{"compound": "3R-stacked bilayer MoS2 (AbA BcB)", "system": "at -1% biaxial strain, sites lettered from the bottom, anions in capitals", "method": "r²SCAN+rVV10", "remark": "not checked against measurements", "interlayer spacing between the facing atomic planes [Å]": 3.125, "electrostatic potential step (vacuum above minus below) [mV]": -51.2, "interlayer shear mode of rigid layers [cm-1]": 20.9, "interlayer breathing mode of rigid layers [cm-1]": 35.8, "splitting of the top two valence bands at K [meV]": 55, "mean electrostatic potential at the upper layer's atoms minus the lower's [mV]": -50.0}